{"formula": "KU2S6", "sg": "Immm, no. 71", "xc": "GGA-PBEsol", "density of states within about 0.2 eV of the Fermi energy [states/eV per atom]": 1.265, "spin polarisation near the Fermi level [%]": 89.31, "largest on-site spin moment [μ_B]": 1.562}
{"formula": "TaMo7", "sg": "P4/mmm, no. 123", "case": "under uniaxial strain of -0.8% in the [110] direction", "xc": "BLYP", "remark": "doubtful", "density of states within about 0.2 eV of the Fermi energy [states/eV per atom]": 0.550}